First-principles data

Q: What does SevenNet-l3i5 (machine-learned potential) give for Co substituting for Ni in C15 HfNi2 (Fd-3m) (1 in 16)?
A: The substitutional energy is 0.07 eV.

Q: What does HSE06@PBE give for the (10$\bar{1}$0) wurtzite GaP surface (t$_{film}$ = 13.3 Å)?
A: The EA is 3.61 eV.
In experiments on GaP (cubic, F-43m), the electron affinity is 4 eV.

Task: estimate the PW91 result for RbKZn2F6 (Fm-3m) (remark: doubtful: it includes the strain energy of another functional's geometry).
Answer: ΔH$_{mix}$ relative to KZnF$_3$ (Pm$\bar{3}$m) and RbZnF$_3$ (Pm$\bar{3}$m) 1.293 meV/atom

Task: estimate the PBE+D4 result for the (11$\bar{2}$0) AlZnSrSi$_2$ surface (P3m1) (t$_{film}$ = 8.3 Å).
Answer: calculated energy gap 0.00 eV

Q: What does PET-OMat-S+D3(BJ) (machine-learned potential) give for substitutional gallium on the cadmium site (Ga$_{\mathrm{Cd}}$) in CdCl$_2$ (C2/m) (1-in-12 replacement)?
A: The substitutional energy is 1.09 eV.

Task: estimate the LDA result for SrTaNb2O6 (Amm2) (remark: doubtful: the average over energy may be far from the value at the Fermi level itself, and can even change the other way).
Answer: N(E) within ~0.4 eV of E$_F$ 0.333 states/eV per atom

Task: estimate the PBE result for the (010) TaTi surface (Cmmm) (t$_{film}$ = 18.6 Å).
Answer: N(E) within ~0.2 eV of E$_F$ 1.794 states/eV per atom

Q: What does PBE give for a nanosheet of ordered TaSe$_{1.25}$S$_{0.75}$ (remark: doubtful: it includes the strain energy of another functional's geometry)?
A: The mixing enthalpy ΔH$_{mix}$ with respect to TaS$_2$ and TaSe$_2$ in the same 2D structure is -5.621 meV/atom.

Task: estimate the r2SCAN result for a sheet of Pb3SnO4 (Pmm2) (1 layer) (remark: doubtful).
Answer: VBM depth below vacuum 5.11 eV

Task: estimate the r2SCAN result for a neutral germanium-site vacancy (V$_{\mathrm{Ge}}$) (site 5 of 6) in ordered Sn$_{0.25}$Ge$_{0.75}$ (P3m1) (32-atom simulation cell) (remark: doubtful: a label or description may not fit the structure that was computed).
Answer: N(E) within ~0.4 eV of E$_F$ 0.216 states/eV per atom

Q: What does r2SCAN+D3(BJ) give for the (100) ordered GaP$_{0.4}$As$_{0.6}$ surface (Imm2) (t$_{film}$ = 7.9 Å) (remark: doubtful: it includes the strain energy of another functional's geometry)?
A: The E$_{surf}$ is 0.93 J/m².

Task: estimate the PBE+D3(BJ) result for the (110) surface of α-CsCl (Pm-3m) (17.2 Å film) (remark: doubtful: it includes the strain energy of another functional's geometry).
Answer: E$_{surf}$ 0.25 J/m²

Task: estimate the LDA result for MnCl$_3$ (P3$_2$12) (remark: not the ground state).
Answer: total magnetic moment per atom 1.00 Bohr magnetons per atom

Q: What does PBEsol give for In$_6$SbAs$_4$P (Cm)?
A: The crystallographic density D$_x$ is 5.504 g/cc, the average nearest-neighbor distance ⟨d$_{NN}$⟩ is 2.614 Å, the unit cell dimension a is 7.479 Å, the length of lattice vector b is 12.95 Å, the unit cell dimension c is 7.109 Å and the lattice angle β of the conventional cell is 90.00 deg.

Q: What does rev-vdW-DF2 give for a (110)-oriented film of GaLiNaH$_2$ (~8 Å thick, indexed on the ordered crystal's axes, outermost Na replaced by Ag)?
A: The calculated energy gap is 0.00 eV.

Q: What does r2SCAN+D3(BJ) give for a nanosheet of ordered SnS$_{1.5}$Se$_{0.5}$ (Cm) (2L) (remark: doubtful)?
A: The harmonic average of the effective mass of holes over crystal directions is 0.475 m_e.

Q: What does rVV10 give for substitutional lead on the gallium site (Pb$_{\mathrm{Ga}}$) in GaTlSSe (P$\bar{6}$m2) (1-in-8 replacement)?
A: The unit cell dimension a is 3.989 Å, the unit cell dimension c is 16.26 Å, the mean distance between the dopant and its 4 nearest neighbours is 3.017 Å and the relative change in volume per atom is 2.461 %.

Task: estimate the PBEsol result for the (11$\bar{2}$0) ordered Mg$_{0.25}$Cd$_{0.25}$Zn$_{0.5}$S surface (R3m) (t$_{film}$ = 3.9 Å).
Answer: VBM depth below vacuum 6.23 eV

Task: estimate the PBEsol result for Sn substituting for Sb in CuPt-ordered In2AsSb (R3m) (1 in 7).
Answer: N(E) within ~0.4 eV of E$_F$ 0.172 states/eV per atom

Q: What does r2SCAN+D3(BJ) give for a nanosheet of MoSeTe (P2$_1$/m) (2L)?
A: The workfunction is 4.78 eV.

Task: estimate the r2SCAN+D3(BJ) result for Cl substituting for O in CsOs2O6 (I41/amd) (1 in 24).
Answer: substitutional energy 0.95 eV

Q: What does PBE+D3(BJ) give for h-BN-type MgO?
A: The calculated largest E$_g$ near the Fermi energy is 3.204 eV and the calculated energy gap between occupied and unoccupied states is 3.204 eV.
When MgO (rock-salt, Fm-3m) is measured, the band gap is 7.8 eV (approximate).

Q: What does PET-OMat-S (machine-learned potential) give for 1T-TiSe$_2$ (remark: doubtful: it includes the strain energy of another functional's geometry)?
A: The heat of formation is -1.10 eV per atom.

Q: What does PBE+D3(BJ) give for a sheet of Tl2O (R-3m) (2 layers)?
A: The EA is 3.66 eV.